DFT results

## the reaction Rh(C2H4)2(Cp)* → Rh(C2H4)(Cp)* + C2H4* on Rh(111) precovered with 3.8 NH per nm², 1.57 nm² cell
optB88-vdW//rev-vdW-DF2 results
remark: the same calculation in rev-vdW-DF2 missed its lab check on clean surfaces' barriers; any barrier to entering the layer is left out; only an estimate, as no saddle converged
E_TS relative to the gas-phase reactant: 0.14 eV

## elementary step MoO₂Br₂* → MoO₂Br* + Br* on O-covered Mo(110) with 6.2 preadsorbed O atoms per nm², 1.12 nm² cell
rev-vdW-DF2 results
remark: this method missed its lab check on clean surfaces' barriers; the layer rearranges into a higher form than its reference, and a lower one may exist
E_TS relative to the gas-phase reactant: -3.85 eV
ΔE_TS relative to the clean surface (gas-phase reference for both): 1.33 eV

## reaction Cu(acac)2* → Cu(CH3C(O)CHC(CH2)O)(acac)* + H* on Al-terminated θ-CuAl2(001), acac: acetylacetonate
RPBE//rev-vdW-DF2 results
remark: it probably has a faster way to split
E_TS relative to the gas-phase reactant: -1.34 eV

## breakdown of Al(CH₃)₂Cl already adsorbed on cobalt (0001) into Al(CH₃)Cl* and CH₃*
optB88-vdW//rev-vdW-DF2 results
remark: the same calculation in rev-vdW-DF2 missed its lab check; it probably has a faster way to split; only an estimate, as no saddle converged; a reactant or product has no intact minimum
E_TS relative to the gas-phase reactant: -0.21 eV